intermetallic Pt<sub>4</sub>Cu<sub>7</sub> [P1] by r2SCAN -> nearest-neighbour Cu–Cu distance 2.55 Å, closest Pt–Cu contact distance 2.56 Å
rubidium silver indium arsenide (Rb<sub>2</sub>AgInAs<sub>2</sub>) [Ibam] by r²SCAN+rVV10 -> closest In–As contact distance 2.72 Å, closest Ag–As contact distance 2.85 Å, closest Rb–As contact distance 3.44 Å
cesium magnesium rhodium chloride (CsMgRhCl<sub>6</sub>) [P312] by r²SCAN+rVV10 -> closest Rh–Cl contact distance 2.35 Å, closest Mg–Cl contact distance 2.49 Å, closest Cs–Cl contact distance 3.41 Å
Tl<sub>6</sub>PoO<sub>6</sub> [R-3] by r2SCAN -> closest Po–O contact distance 2.07 Å, closest Tl–O contact distance 2.48 Å
intermetallic TiCo<sub>4</sub>Al [F-43m] by r2SCAN -> nearest-neighbour Co–Co distance 2.35 Å, closest Ti–Co contact distance 2.75 Å, closest Co–Al contact distance 2.76 Å
intermetallic Ba<sub>3</sub>Au<sub>2</sub>In [P4/mmm] by r2SCAN -> closest Ba–Au contact distance 3.46 Å, closest Ba–In contact distance 3.67 Å
NdOsSi3 [I4mm] by r2SCAN -> closest Os–Si contact distance 2.34 Å, closest Nd–Si contact distance 3.10 Å
cesium rubidium indium phosphide (Cs<sub>2</sub>RbInP<sub>2</sub>) [Ibam] by r²SCAN+rVV10 -> closest In–P contact distance 2.65 Å, closest Rb–P contact distance 3.35 Å, closest Cs–P contact distance 3.51 Å
Fr<sub>3</sub>Rb<sub>2</sub>IO<sub>6</sub> [C2/m] by r2SCAN -> closest I–O contact distance 1.91 Å, closest Rb–O contact distance 2.89 Å, closest Fr–O contact distance 2.95 Å
Sc3Ti [Imm2] by r2SCAN -> nearest-neighbour Sc–Sc distance 3.09 Å, closest Sc–Ti contact distance 3.09 Å
magnesium cadmium neptunium oxide (MgCdNp<sub>2</sub>O<sub>8</sub>) [Cmmm] by r²SCAN+U -> closest Np–O contact distance 1.92 Å, closest Mg–O contact distance 2.12 Å, closest Cd–O contact distance 2.18 Å
tripotassium hexafluorocuprate [P-1] by r2SCAN -> closest Cu–F contact distance 1.89 Å, closest K–F contact distance 2.51 Å
GeRuS [Pmn2<sub>1</sub>] by r2SCAN -> closest Ru–S contact distance 2.30 Å, closest Ge–Ru contact distance 2.41 Å
C<sub>17</sub>H<sub>17</sub>NO<sub>2</sub>S [P2<sub>1</sub>] by r²SCAN+rVV10 -> closest H–O contact distance 0.98 Å, closest H–N contact distance 1.02 Å, closest C–H contact distance 1.08 Å, closest C–O contact distance 1.24 Å, nearest-neighbour C–C distance 1.39 Å, closest C–S contact distance 1.77 Å
Sc<sub>4</sub>Sb<sub>2</sub>TeSe [P2/m] by r2SCAN -> closest Sc–Sb contact distance 2.85 Å, closest Sc–Se contact distance 2.85 Å, closest Sc–Te contact distance 2.94 Å
lithium cobalt fluoride (Li<sub>4</sub>CoF<sub>7</sub>) [Imm2] by r²SCAN+U -> closest Li–F contact distance 1.76 Å, closest Co–F contact distance 1.92 Å
LaAs3O9 [Cmcm] by r2SCAN -> closest As–O contact distance 1.77 Å, closest La–O contact distance 2.37 Å
intermetallic BaMg<sub>2</sub>PdAl [P4/mmm] by r2SCAN -> closest Pd–Al contact distance 2.45 Å, closest Mg–Pd contact distance 2.56 Å, closest Ba–Mg contact distance 3.54 Å
C20H16Cl2N4O8Pt [P-1] by r²SCAN+rVV10 -> closest H–C contact distance 1.08 Å, closest N–C contact distance 1.34 Å, closest O–Cl contact distance 1.45 Å, closest N–Pt contact distance 2.02 Å
potassium actinium zinc hydride (KAcZn<sub>2</sub>H<sub>8</sub>) [P-3] by r2SCAN -> closest Zn–H contact distance 1.60 Å, closest Ac–H contact distance 2.56 Å, closest K–H contact distance 2.61 Å
sodium scandium titanium sulfide (Na<sub>3</sub>Sc<sub>2</sub>TiS<sub>6</sub>) [C2/m] by r2SCAN -> closest Ti–S contact distance 2.50 Å, closest Sc–S contact distance 2.58 Å, closest Na–S contact distance 2.82 Å
radium copper neptunium selenide (Ra<sub>2</sub>Cu<sub>2</sub>NpSe<sub>5</sub>) [C2/m] by r²SCAN+rVV10 -> closest Cu–Se contact distance 2.43 Å, closest Np–Se contact distance 2.80 Å, closest Ra–Se contact distance 3.25 Å
C<sub>14</sub>H<sub>12</sub>O<sub>3</sub> [P-1] by r²SCAN+rVV10 -> closest H–O contact distance 1.01 Å, closest C–H contact distance 1.08 Å, closest C–O contact distance 1.23 Å, nearest-neighbour C–C distance 1.38 Å
potassium cerium magnesium selenide (K<sub>3</sub>Ce<sub>3</sub>MgSe<sub>8</sub>) [R-3m] by r²SCAN+rVV10 -> closest Mg–Se contact distance 2.82 Å, closest Ce–Se contact distance 2.87 Å, closest K–Se contact distance 3.26 Å
barium tin oxide (Ba<sub>3</sub>SnO) [Imma] by r²SCAN+rVV10 -> closest Ba–O contact distance 2.72 Å, closest Ba–Sn contact distance 3.69 Å
lanthanum diarsenide [Cmce] by r²SCAN+rVV10 -> nearest-neighbour As–As distance 2.40 Å, closest La–As contact distance 2.99 Å
silver tantalum niobium oxide (Ag<sub>2</sub>TaNbO<sub>6</sub>) [P2<sub>1</sub>2<sub>1</sub>2] by r2SCAN -> closest Nb–O contact distance 1.91 Å, closest Ta–O contact distance 1.91 Å, closest Ag–O contact distance 2.42 Å
intermetallic Sr<sub>2</sub>Rh<sub>4</sub>ZnSn<sub>3</sub> [P-4m2] by r2SCAN -> closest Rh–Sn contact distance 2.60 Å, closest Rh–Zn contact distance 2.60 Å, closest Sr–Sn contact distance 3.42 Å
lithium rhodium chloride (LiRhCl<sub>4</sub>) [P2/m] by r²SCAN+rVV10 -> closest Rh–Cl contact distance 2.36 Å, closest Li–Cl contact distance 2.47 Å
CaAu7 [Fm-3m] by r2SCAN -> nearest-neighbour Au–Au distance 2.96 Å, closest Ca–Au contact distance 2.96 Å
Y<sub>6</sub>P<sub>5</sub>S [C2/m] by r2SCAN -> closest Y–P contact distance 2.79 Å, closest Y–S contact distance 2.86 Å
TlCuNpBr6 [P-31c] by r²SCAN+U+rVV10 -> closest Cu–Br contact distance 2.68 Å, closest Np–Br contact distance 2.77 Å, closest Tl–Br contact distance 3.22 Å